LAK on r2SCAN geometries gives an O atom (bonded to 2 In and 1 Zn at 1.87 to 2.17 Å) in In-Zn-O in the amorphous phase (In:Zn at. ratio 2:1) (quenched sample no. 1, free of defects) (remark: such values missed their lab check; a learned potential made the glass) a quadrupole coupling C_Q of ¹⁷O of 4.77 MHz.
r2SCAN+rVV10 predicts that t-phase ZrO2 (P42/nmc) with 3.12% Ca (cation-site basis) and 1.56% compensating O vacancies (O-site basis) (film constrained in plane to the (001) net of the polar phase, biaxially strained by -2%, own lowest-energy orientation, alloy modeled by one Zr31CaO63 SQS) has a mean Bader charge of Ca of 1.57 e, a mean Bader charge of Zr of 2.69 e and a mean Bader charge of O of -1.35 e.
r2SCAN+rVV10 gives the reaction GeH2(g) + H* → GeH3* (insertion in a surface bond) at a surface Ge atom on H-covered Ge(110) (surface cell area 1.36 nm²) a Ge-Ge distance at the transition state (a bond that the reaction forms) of 2.73 Å, a Ge-H distance at the transition state (a bond that the reaction forms) of 1.56 Å, a Ge-H distance at the transition state (a bond that the reaction breaks) of 2.21 Å and a lower bound on the transition state's imaginary frequency of 345 cm-1.
rev-vdW-DF2 predicts that one carbon atom incorporated on the aluminum sublattice of NiAl at 4.2 Å below the Al/Ni-terminated (110) face (C displaced from the lattice site after relaxation) (remark: metastable, as a structure with a displaced host atom lies lower) has a height of C above the clean surface's top atoms of -3.44 Å, a displacement of C from the lattice site of 1.08 Å, a distance from C to the nearest Ni of 1.87 Å, a distance from C to the nearest Al of 2.10 Å, a Bader charge of C of -0.98 e and a largest displacement of a host atom of 0.30 Å.
r2SCAN+rVV10 gives the reaction Sn* + 4 F* + 4 HCl(g) → Sn vacancy + SnCl4(g) + 4 HF(g) at a top Sn atom (originally bonded to 6 F) on SnF4(001) (surface unit cell of 1.65 nm²) (remark: this method missed its lab check on which materials etch) an overall reaction energy per atom removed of 3.10 eV.
LAK on r2SCAN geometries predicts that hexagonal ZnO (P63mc) in which Ge substitutes for 1.39% of the Zn (dopant concentration 5.9×10²⁰ cm⁻³) (periodic charge-neutral doping, pristine r2SCAN lattice constants, SOC not included) (remark: not checked against measurements) has a Fermi level above the conduction band edge (undoped host with as many electrons in jellium) of 1.185 eV.
scalar-relativistic r2SCAN predicts that an isolated system of one neutral arsenic atom and one neutral iodine atom (lowest unrestricted SCF solution located) has a net number of unpaired spins (0.3 Å apart) of 2, a net number of unpaired spins (0.45 Å apart) of 2, a net number of unpaired spins (0.5 Å apart) of 4, a net number of unpaired spins (0.6 Å apart) of 4, a net number of unpaired spins (0.7 Å apart) of 2 and a net number of unpaired spins (0.8 Å apart) of 2.
DD-r2SCAN predicts that substitutional antimony on the aluminum site in α-Al2O3 (net magnetization 0 μB (q = +2), 1 μB (q = +1)) (remark: one charge is never the lowest (negative U); such barriers missed their lab check, and real ones can be far lower) has a Marcus capture barrier (electron capture at charge +2) of 0.71 eV, a classical capture barrier from the configuration-coordinate curves (hole capture at charge +1) of 2.21 eV and a Marcus capture barrier (hole capture at charge +1) of 1.43 eV.
scalar-relativistic ωB97M-V gives an isolated system of one neutral scandium atom and one neutral palladium atom (ΔE = E_pair − ΣE_atom, lowest electronic state identified) (remark: not checked against measurements) an interaction energy (0.6 Å apart) of 955.0 eV, an interaction energy (0.7 Å apart) of 540.7 eV, an interaction energy (0.8 Å apart) of 310.6 eV, an interaction energy (0.9 Å apart) of 184.7 eV, an interaction energy (1 Å apart) of 113.0 eV and an interaction energy (1.1 Å apart) of 69.93 eV.
HSE06 hybrid DFT predicts that substitutional carbon on the selenium site in ordered GeSe0.75S0.25 (space group P-1) (ordered alloy, Wyckoff site 2i with 3 Ge neighbors at an average distance of 2.57 Å, chemical potentials of the pure elements) (remark: not checked against measurements) has a formation energy with Fermi level in mid gap of 3.28 eV, a most stable charge with Fermi level in mid gap of -2 e, a formation energy with Fermi level at valence band top (charge 0) of 4.08 eV, a formation energy with Fermi level at valence band top (charge -1) of 4.31 eV and a formation energy with Fermi level at valence band top (charge -2) of 4.76 eV.
ωB97M-V//r2SCAN+rVV10 gives the reaction Ga* + F* + SiH4(g) → GaH* + SiH3F(g) at a top Ga atom (originally bonded to 3 F and 2 O) on (010) surface of fluorinated β-Ga2O3, 11.6 F atoms/nm² (surface unit cell of 1.37 nm²) (remark: not checked against measurements; a state may be metastable; the surface is metastable, as it has a lower form) a reaction energy of the ligand's uptake of -0.29 eV.
DFT (PBEsol) predicts that interstitial Sc in ScSi (space group Cmcm) (remark: the same calculation in r2SCAN missed its lab check on diffusion in compounds) has a migration barrier (along a) of 0.81 eV, an activation energy of diffusion, formation plus migration (along a, stoichiometric crystal at 300 °C) of 6.27 eV, a migration barrier (along b) of 1.77 eV, an activation energy of diffusion, formation plus migration (along b, stoichiometric crystal at 300 °C) of 7.22 eV, a migration barrier (along c) of 0.85 eV and an activation energy of diffusion, formation plus migration (along c, stoichiometric crystal at 300 °C) of 6.30 eV.
transition-state theory on ωB97M-V//r2SCAN+rVV10 predicts that the etch step CH3F(g) → CH3 (on 1 O) + F (on 1 Zr) (CH3F breaking its C-F bond) on unmodified (-111) face of monoclinic-phase ZrO2 (surface unit cell of 1.33 nm²) (remark: not checked against measurements) has a log10 of the rate of crossing the barrier in s⁻¹ (from the gas at 1 Torr, per free site, 250 °C) of -7.3, a log10 of the rate of crossing the barrier in s⁻¹ (from the gas at 1 Torr, per free site, 600 °C) of -3.5, a log10 of the rate constant of crossing the barrier in s⁻¹ (from the adsorbed state, 25 °C) of -15.2, a log10 of the rate constant of crossing the barrier in s⁻¹ (from the adsorbed state, 250 °C) of -3.5 and a log10 of the rate constant of crossing the barrier in s⁻¹ (from the adsorbed state, 600 °C) of 2.7.
r2SCAN+rVV10 gives a free-standing (100) film of 6 cation layers cut from α-PbO2-type (Pbcn) SnO2 (indexed on a 4.7 × 5.7 × 5.2 Å cell, with 2 HF taken up on each face per 30 Å² cell) (remark: not checked against measurements; sensitive to the arrangement of H) a magnitude of the difference between its faces' vacuum levels of 0.00 eV and a change in ionisation energy from the bare film (from the bulk band edge, mean of both faces) of -0.30 eV.
r2SCAN+rVV10 on rescaled rev-vdW-DF2 geometries gives the NiSi(111) slab with one Mo atom substituted at the Si site 4.9 Å below its Ni/Si-terminated surface (c > a > b cell setting) (remark: the same calculation in rev-vdW-DF2 missed its lab check on pure metals) a substitution energy (Mo taken from solid Mo, Si returned to solid Si) of 2.79 eV.
r2SCAN with a full core hole predicts that an O atom (neighbours In at 2.06 Å (which has 5 O), In at 2.06 Å (5 O), In at 2.10 Å (5 O); 3.3 Å from the defect) at an O vacancy (charge 0; the missing O was bonded to 2 In and 1 Ga; nearest metals Ga at 1.6 Å, In at 1.7 Å, In at 2.5 Å, In at 3.5 Å and In at 3.5 Å) in melt-quenched amorphous InGaZnO4 (quench rate 270 K/ps) (broadening of 1 eV, energy axis shifted so the ZnO peak matches experiment) (remark: such values missed their lab check; a learned potential made the glass) has an onset of the O K-edge absorption (where the cross-section reaches 0.25 Mb) of 531.26 eV, a centroid of the O K-edge absorption (over 528 to 548 eV) of 538.66 eV, a peak energy of the O K-edge absorption (1st of 3 peaks) of 532.5 eV, a peak energy of the O K-edge absorption (2nd of 3 peaks) of 536.5 eV and a peak energy of the O K-edge absorption (3rd of 3 peaks) of 544.6 eV.